At the r²SCAN level, the C-P pair (interstitial C and P on Cu's site) in Cu (space group Fm-3m) (108-site supercell, 4.04 Å apart, sharing 1 host neighbour, C beside 6 Cu) shows a distance of the phosphorus atom from its nominal lattice position of 0.05 Å.